Within DFT-r2SCAN, iridium-193 Mössbauer spectra of Ir₄Ge₅ in P2₁/m is found to have a mean IS (vs. metallic Ir) of -0.66 mm/s.